1. KScRu2O6(100) slab in Imm2, #44, 11.3 Å thick film: hybrid DFT (HSE06) (remark: doubtful: it includes the strain energy of another functional's geometry) surface energy per unit area 0.96 J/m^2
2. Cs3AuO(10-10) slab in P6_3/mmc, #194, 20.1 Å thick film: DFT (r2SCAN) surface energy per unit area 0.10 J/m^2
3. Ti3MoRh2(110) slab in P4/mmm, #123, 4.4 Å thick film: SevenNet-0 (machine-learned potential) surface energy per unit area 1.52 J/m^2
4. BaCu2Al(11-20) slab in R-3m, #166, 12.8 Å thick film: hybrid DFT (HSE06) (remark: doubtful: it includes the strain energy of another functional's geometry) surface energy per unit area 0.89 J/m^2
5. rock-salt CeSb(001) slab, 15.7 Å thick film: PBEsol+SOC (remark: doubtful) surface energy per unit area 0.68 J/m^2
6. Ti3TaMn2(110) slab in P4/mmm, #123, 8.4 Å thick film: DFT (PBEsol) surface energy per unit area 2.50 J/m^2
7. ZnO(001) slab in Pnma, #62, 10.4 Å thick film: r²SCAN+D3(BJ) surface energy per unit area 0.82 J/m^2
8. Au8Ag3 in C2/m, (100) surface, 13.2 Å film: hybrid DFT (HSE06) (remark: doubtful: it includes the strain energy of another functional's geometry) surface energy per unit area 1.01 J/m^2
9. Cs2PdHgCl6 in I4/mmm, (100) surface, 11.1 Å film: r²SCAN+SOC (remark: doubtful: it includes the strain energy of another functional's geometry) surface energy per unit area 0.19 J/m^2
10. Rh4Cu(110) slab in I4/m, #87, 12.6 Å thick film: DFT (r2SCAN) surface energy per unit area 2.66 J/m^2
11. AlNbO4 in I41md, (100) surface, 9.7 Å film: SevenNet-0 (machine-learned potential) surface energy per unit area 0.84 J/m^2
12. Zr2N2Se(10-11) slab in P6_3/mmc, #194, 9.2 Å thick film: PET-OMat-S (machine-learned potential) surface energy per unit area 1.56 J/m^2
13. BaOsF6 in R-3, (11-20) surface, 11.2 Å film: hybrid DFT (HSE06) (remark: doubtful: it includes the strain energy of another functional's geometry) surface energy per unit area 0.17 J/m^2
14. SrPtAl2 in R-3m, (11-20) surface, 10.8 Å film: DFT (r2SCAN) surface energy per unit area 1.18 J/m^2
15. CuFe2S3(010) slab in Pnma, #62, 4.8 Å thick film: DFT-LDA (remark: doubtful: it includes the strain energy of another functional's geometry) surface energy per unit area 1.05 J/m^2
16. Co3NiSiGe in Pmn21, (100) surface, 3.7 Å film: hybrid DFT (HSE06) (remark: doubtful: it includes the strain energy of another functional's geometry) surface energy per unit area 1.26 J/m^2
17. LaMn2GeSi(100) slab in I4mm, #107, 8.0 Å thick film: DFT (r2SCAN) (remark: doubtful) surface energy per unit area 1.50 J/m^2
18. SrLaCuSe3(010) slab in P2_1/m, #11, 6.2 Å thick film: r²SCAN+SOC (remark: doubtful: it includes the strain energy of another functional's geometry) surface energy per unit area 0.79 J/m^2
19. NbAu4Ag in P4/mmm, (110) surface, 6.1 Å film: DFT (PBEsol) surface energy per unit area 1.48 J/m^2
20. Na4BaAs2(11-20) slab in R-3m, #166, 12.5 Å thick film: r²SCAN+SOC (remark: doubtful: it includes the strain energy of another functional's geometry) surface energy per unit area 0.50 J/m^2
21. Ta10Ge7(10-11) slab in P-31m, #162, 8.4 Å thick film: hybrid DFT (HSE06) (remark: doubtful: it includes the strain energy of another functional's geometry) surface energy per unit area 1.92 J/m^2
22. PtSnSe(100) slab in Pca2_1, #29, 9.4 Å thick film: DFT (PBEsol) surface energy per unit area 1.02 J/m^2
23. trigonal Na3InCl6 in P-31c, (0001) surface, 6.2 Å film: HSE12s (remark: doubtful: it includes the strain energy of another functional's geometry) surface energy per unit area 0.15 J/m^2
24. ordered Cd0.8Hg0.2Se0.2Te0.8(010) slab in Cm, #8, 4.5 Å thick film: DFT (r2SCAN) surface energy per unit area 0.22 J/m^2
25. BaAgBiTe3(010) slab in P2_1/m, #11, 6.8 Å thick film: PET-OMat-S+D3(BJ) (machine-learned potential) surface energy per unit area 0.60 J/m^2
26. AlGeP(11-20) slab in P3m1, #156, 7.8 Å thick film: DFT (r2SCAN) surface energy per unit area 1.07 J/m^2
27. Ag2CdSiS2Se2 in Fmm2, (110) surface, 14.1 Å film: DFT (PBEsol) surface energy per unit area 0.59 J/m^2
28. Hf6PtSe2(10-10) slab in P-62m, #189, 6.4 Å thick film: hybrid DFT (HSE06) (remark: doubtful: it includes the strain energy of another functional's geometry) surface energy per unit area 1.28 J/m^2
29. Sc4NiCu2Ga(11-20) slab in R-3m, #166, 4.5 Å thick film: DFT (r2SCAN) surface energy per unit area 1.34 J/m^2
30. RuNiCuAl2(110) slab in I4mm, #107, 4.2 Å thick film: DFT (PBEsol) surface energy per unit area 2.15 J/m^2
31. HfSn2SiO8(010) slab in Immm, #71, 9.8 Å thick film: rMS-RPBEl (remark: doubtful: it includes the strain energy of another functional's geometry) surface energy per unit area 0.83 J/m^2
32. MgScGa(001) slab in Pnma, #62, 8.3 Å thick film: DFT (r2SCAN) surface energy per unit area 1.39 J/m^2